{"compound": "CO2 dissociation to CO + O on Ru(0001) with 9.8 preadsorbed CO per nm²", "system": "1.02 nm² cell", "method": "optB88-vdW//rev-vdW-DF2", "remark": "the same calculation in rev-vdW-DF2 missed its lab check on clean surfaces' barriers; the barrier may be too high, as the path starts above the reactants' lowest state; any barrier to entering the layer is left out", "apparent activation barrier, referenced to the gas-phase reactant [eV]": 0.24}
{"compound": "the reaction HCl* → Cl* + H* on Rh(111) precovered with 7.0 Cl per nm²", "system": "1.01 nm² cell", "method": "rev-vdW-DF2", "remark": "this method missed its lab check on clean surfaces' barriers; any barrier to entering the layer is left out", "apparent activation barrier, referenced to the gas-phase reactant [eV]": 0.17}
{"compound": "reaction MoCp(CO)2(NO)* → MoCp(CO)2* + NO* on Mo(110) precovered with 1.7 (Cp) per nm²", "system": "1.75 nm² cell", "method": "RPBE//rev-vdW-DF2", "remark": "the barrier may be too high, as the path starts above the reactants' lowest state", "apparent activation barrier, referenced to the gas-phase reactant [eV]": -2.57}
{"compound": "O2(ads) → 2 O(ads) on acac-covered Ir(111) (3.1 ligands nm⁻²)", "system": "1.61 nm² cell, acac: acetylacetonate", "method": "r²SCAN+rVV10//rev-vdW-DF2", "remark": "the same calculation in rev-vdW-DF2 missed its lab check on clean surfaces' barriers; the layer has a lower arrangement that the search missed; the barrier may be far too high, as the path may not begin at the reactant's lowest pose; counts from the reactant's rearranged layer; the top may be too high, as its layer is in a higher form than the reactant's; the search may have missed a lower arrangement of the layer; any barrier to entering the layer is left out", "apparent activation barrier, referenced to the gas-phase reactant [eV]": -1.11}
{"compound": "surface reaction MoOCl4_ad → MoCl4_ad + O_ad on Si-terminated MoSi2(112) (tetragonal phase) in the presence of 19.4 coadsorbed Mo per nm²", "system": "1.24 nm² cell", "method": "r²SCAN+rVV10//rev-vdW-DF2", "remark": "the same calculation in rev-vdW-DF2 missed its lab check on clean surfaces' barriers; the barrier may be far too high, as the path may not begin at the reactant's lowest pose; the surface itself rearranges; the layer rearranges into a lower form than its reference; only an estimate, as no saddle converged", "apparent activation barrier, referenced to the gas-phase reactant [eV]": -8.10}
{"compound": "reaction SiH2Cl2* → SiH2Cl* + Cl* on Si-terminated C54-TiSi2(111) precovered with 10.3 Cl per nm²", "system": "1.36 nm² cell", "method": "r²SCAN+rVV10//rev-vdW-DF2", "remark": "the same calculation in rev-vdW-DF2 missed its lab check on clean surfaces' barriers; the layer has a lower arrangement that the search missed; the surface itself rearranges; counts from the reactant's rearranged layer; may include a further rebuilding of the surface; only an estimate, as no saddle converged", "apparent activation barrier, referenced to the gas-phase reactant [eV]": 3.07}
{"compound": "the reaction SiClF3* → SiClF2* + F* on Si-terminated NiSi2(111)", "method": "RPBE//rev-vdW-DF2", "apparent activation barrier, referenced to the gas-phase reactant [eV]": 1.37}
{"compound": "scission of surface-bound AlH(CH3)F into surface-bound AlHF and CH3 on the Al/Ir termination of IrAl(110)", "method": "r²SCAN+rVV10//rev-vdW-DF2", "remark": "the same calculation in rev-vdW-DF2 missed its lab check", "apparent activation barrier, referenced to the gas-phase reactant [eV]": -2.70}
{"compound": "*SiHCl3 → *SiHCl2 + *Cl on NbSi2(10-12) (Si-terminated)", "method": "RPBE//rev-vdW-DF2", "remark": "the path may rise further; only an estimate, as no saddle converged", "apparent activation barrier, referenced to the gas-phase reactant [eV]": 0.49}
{"compound": "dissociation of Al(CH3CH(CH2)CH3)2(Me-amd)* into Al(CH3CH(CH2)CH3)2* and Me-amd* on Al/Ni-terminated NiAl(110)", "system": "Me-amd: N,N'-dimethylacetamidinate", "method": "RPBE//rev-vdW-DF2", "apparent activation barrier, referenced to the gas-phase reactant [eV]": 0.90}
{"compound": "the reaction CH2NH* → CHNH* + H* on Si-terminated TaSi2(10-12)", "method": "r²SCAN+rVV10//rev-vdW-DF2", "remark": "the same calculation in rev-vdW-DF2 missed its lab check", "apparent activation barrier, referenced to the gas-phase reactant [eV]": -1.37}
{"compound": "the reaction Al(Me-amd)(CH3)2* → Al(CH3)2* + Me-amd* on Ni(111)", "system": "Me-amd: N,N'-dimethylacetamidinate", "method": "RPBE//rev-vdW-DF2", "apparent activation barrier, referenced to the gas-phase reactant [eV]": 0.80}